Simulation summary

trinickel aluminide [Pm-3m, cubic], interstitial sulfur diffusion, in 1 bar H2S + 1 bar H2, dilute limit assumed, compound phases excluded; r2SCAN + harmonic transition-state theory (remark: not checked against measurements; run without spin, though r2SCAN would give the crystal moments); log10 P (permeability in atoms/m/s, T = 100 °C): -23.2; log10 P (permeability in atoms/m/s, T = 400 °C): -3.9; log10 P (permeability in atoms/m/s, T = 800 °C): 5.2
tantalum(III) nitride [P-62m, hexagonal], interstitial bromine diffusion, Br on the N site with that atom kicked out in the ground state, along the fastest diffusion direction, [001], HBr and H2 at 1 bar each, assuming a dilute solution and no compound formation; RPBE + harmonic transition-state theory on rescaled r2SCAN geometries and vibrations (remark: not checked against measurements; the small cell strains the interstitial, raising its energy; the small cell strains the saddle, raising its energy; one saddle of the network is mostly a move of host atoms, with an assumed prefactor; a lower path may have been missed); log10 P (permeability in atoms/m/s, T = 100 °C): -157.1; log10 P (permeability in atoms/m/s, T = 400 °C): -79.5; log10 P (permeability in atoms/m/s, T = 800 °C): -43.5
IrO2 [P42/mnm], B migration by the interstitial mechanism, in the fastest direction, along [001], under 1 bar each of B2H6 and H2, as if the solution stayed dilute and no compound formed; PBEsol + harmonic transition-state theory on rescaled r2SCAN geometries and vibrations (remark: not checked against measurements; beyond the dilute limit, so only a formal value); log10 P (permeability in atoms/m/s, T = 100 °C): 9.0; log10 P (permeability in atoms/m/s, T = 400 °C): 17.2; log10 P (permeability in atoms/m/s, T = 800 °C): 21.2
titanium(IV) carbide [Fm-3m, cubic], interstitial argon diffusion, Ar_C at rest (C ejected), p(Ar) = 1 bar, infinite dilution, compound formation suppressed; RPBE + harmonic transition-state theory on rescaled r2SCAN geometries and vibrations (remark: not checked against measurements; the lowest interstitial has a host atom off its site, which may take a high barrier to reach; the small cell strains the saddle, raising its energy; a lower path may have been missed); log10 P (permeability in atoms/m/s, T = 100 °C): -174.4; log10 P (permeability in atoms/m/s, T = 400 °C): -89.2; log10 P (permeability in atoms/m/s, T = 800 °C): -49.7
elemental tantalum [Im-3m, cubic], interstitial nitrogen diffusion, in 1 bar NH3 + 1 bar H2, dilute limit assumed, compound phases excluded; RPBE + harmonic transition-state theory on rescaled r2SCAN geometries and vibrations (remark: the same calculation in r2SCAN missed its lab check on diffusivities; beyond the dilute limit, so only a formal value); log10 P (permeability in atoms/m/s, T = 100 °C): 28.1; log10 P (permeability in atoms/m/s, T = 400 °C): 26.2; log10 P (permeability in atoms/m/s, T = 800 °C): 25.5
RuTi [Pm-3m], O migration by the interstitial mechanism, under 1 bar of O2, as if the solution stayed dilute and no compound formed; r2SCAN+rVV10 + harmonic transition-state theory on rescaled r2SCAN geometries and vibrations (remark: not checked against measurements; beyond the dilute limit, so only a formal value); log10 P (permeability in atoms/m/s, T = 100 °C): 14.5; log10 P (permeability in atoms/m/s, T = 400 °C): 16.1; log10 P (permeability in atoms/m/s, T = 800 °C): 17.0
tantalum disilicide [P6_222, hexagonal], interstitial boron diffusion, along the fastest axis, parallel to the (001) plane, B2H6 and H2 partial pressures of 1 bar each, dilute-solution approximation, compound formation neglected; PBEsol + harmonic transition-state theory on rescaled r2SCAN geometries and vibrations (remark: not checked against measurements); log10 P (permeability in atoms/m/s, T = 100 °C): -18.6; log10 P (permeability in atoms/m/s, T = 400 °C): 2.1; log10 P (permeability in atoms/m/s, T = 800 °C): 11.8
AlMo3 [Pm-3n, cubic], interstitial carbon diffusion, in 1 bar CH4 + 1 bar H2, dilute limit assumed, compound phases excluded; PBEsol + harmonic transition-state theory on rescaled r2SCAN geometries and vibrations (remark: not checked against measurements); log10 P (permeability in atoms/m/s, T = 100 °C): -27.0; log10 P (permeability in atoms/m/s, T = 400 °C): -2.6; log10 P (permeability in atoms/m/s, T = 800 °C): 9.0
tungsten silicide [I4/mmm, tetragonal], interstitial hydrogen diffusion, without tunneling correction, along the fastest diffusion direction, parallel to the (001) plane, p(H2) = 1 bar, dilute-solution approximation, compound formation ignored; RPBE + harmonic transition-state theory on rescaled r2SCAN geometries and vibrations (remark: not checked against measurements); log10 P (permeability in atoms/m/s, T = 100 °C): -6.1; log10 P (permeability in atoms/m/s, T = 400 °C): 5.3; log10 P (permeability in atoms/m/s, T = 800 °C): 10.5
cobalt disilicide [Fm-3m, cubic], interstitial oxygen diffusion, in 1 bar H2O + 1 bar H2, dilute limit assumed, compound phases excluded; PBEsol + harmonic transition-state theory on rescaled r2SCAN geometries and vibrations (remark: not checked against measurements; one saddle of the network is mostly a move of host atoms, with an assumed prefactor; one hop wasn't confirmed by a DFT saddle, so a barrier may be higher); log10 P (permeability in atoms/m/s, T = 100 °C): -12.2; log10 P (permeability in atoms/m/s, T = 400 °C): 2.5; log10 P (permeability in atoms/m/s, T = 800 °C): 9.5
AlSc [Pm-3m, cubic], interstitial argon diffusion, at 1 bar Ar, assuming a dilute solution and no compound formation; r2SCAN+rVV10 + harmonic transition-state theory on rescaled r2SCAN geometries and vibrations (remark: not checked against measurements; the whole cell distorts at a saddle, so it may depend much on the cell's size); log10 P (permeability in atoms/m/s, T = 100 °C): -93.6; log10 P (permeability in atoms/m/s, T = 400 °C): -44.8; log10 P (permeability in atoms/m/s, T = 800 °C): -22.0
hafnium diboride [P6/mmm, hexagonal], interstitial chlorine diffusion, along [001], the fastest diffusion direction, p(HCl) = p(H2) = 1 bar, assuming a dilute solution and no compound formation; PBEsol + harmonic transition-state theory on rescaled r2SCAN geometries and vibrations (remark: not checked against measurements); log10 P (permeability in atoms/m/s, T = 100 °C): -169.3; log10 P (permeability in atoms/m/s, T = 400 °C): -86.1; log10 P (permeability in atoms/m/s, T = 800 °C): -47.5